DFT results

Compound, Space group, Method, Result
Rb2NaTiOF5, I4mm, HSE06, calculated band gap E_g 6.07 eV
Al2 Co1, P-62m, r²SCAN+rVV10, V/N 12.7 A^3/atom